Computed values

| Crystal | Symmetry | System | Theory | Result |
|---|---|---|---|---|
| Sn2Si2CGe3 | R3m | -1% biaxial strain in the (0001) plane | PBEsol | density of states within about 0.2 eV of the Fermi level 0.099 states/eV per atom; energy relative to the unstrained cell 2.404 meV/atom; mean in-plane stress, positive in tension -1.735 GPa |
| Hf3P2Se2S | Amm2 | at 1.5 GPa | PBE | density of states within about 0.2 eV of the Fermi level 0.162 states/eV per atom |
| Pt3PdGeSi3 | Pm | under biaxial strain of +3% in the (100) plane | revTPSS | density of states within about 0.2 eV of the Fermi level 0.302 states/eV per atom |
| Ta3Zn | Pmm2 | - | PBEsol | density of states within about 0.2 eV of the Fermi level 0.900 states/eV per atom; mean Fermi velocity 3.003 10⁵ m/s |